Simulation summary

1. Si dangling bond (backed by one Ge, one O and one Si) with added F near the interface of SiO2 on Si0.5Ge0.5(001) strained to Si, in the Si0.5Ge0.5, 0.7 Å away from interface 2: DFT-HSE06 (remark: one site in one model; the site was built around H, so may be tight; a lower structure may be missing; not checked against measurements) F passivation (binding) energy vs. interstitial F at 8.4 Å depth in Si0.5Ge0.5, EF − E_VBM = 0 in Si0.5Ge0.5, positive if bound 2.63 eV, energy to release F into an interstitial site 8.4 Å into Si0.5Ge0.5, Fermi level mid-gap in Si0.5Ge0.5 3.09 eV, binding energy of F (positive for bound) referenced to the F interstitial 8.4 Å deep in Si0.5Ge0.5, EF at the conduction-band minimum of Si0.5Ge0.5 2.72 eV